Simulation summary

formula & symmetry & case & theory & remark & CBM effective mass [m0] \\
\hline
C10O10Tc2 & C2/c, monoclinic & - & rVV10 & doubtful & 2.59 \\
monoclinic InTaO4 & - & - & mBJ & - & 1.21 \\
C2P2O6S2 & C2/c & at 6 GPa & HISS+SOC & - & 1.03 \\
RbCN & R3m & - & DFT-PBEsol & - & 0.85 \\
Ga5P2AsSb2 & I-4m2, tetragonal & -2% biaxial strain in the (001) plane & DFT-r2SCAN & - & 0.08 \\
Na2AgPS4 & I-4 & - & DFT (LDA) & - & 1.03 \\
K3SbO4 & P-43n & -1.5% biaxial strain in the (001) plane & DFT-r2SCAN & - & 0.50 \\
Rb2LiPF6 & Fm-3m, cubic & - & MGGAC & doubtful & 1.42 \\